First-principles data

crystal & case & theory & remark & decadic logarithm of the unimolecular rate constant (s⁻¹) for reaction of the adsorbed complex at 300 °C & decadic logarithm of the unimolecular rate constant (s⁻¹) for reaction of the adsorbed complex at 400 °C \\
\hline
low-cristobalite SiO$_{2}$(101) carrying 4.9 single (Q³) SiOH groups per 100 Å² & reaction O-SiHCl2* + H2O2 → O-SiCl2(OH)* + H2O (oxidant's insertion; following O-H* + SiHCl3 → O-SiHCl2* + HCl; the grafted Si is bonded to one O of the surface), simulation box cross-sectional area: 1.63 nm2 & transition-state theory on RPBE//r2SCAN+rVV10 & not checked against measurements; a lower path may exist & 4.0 & 5.2 \\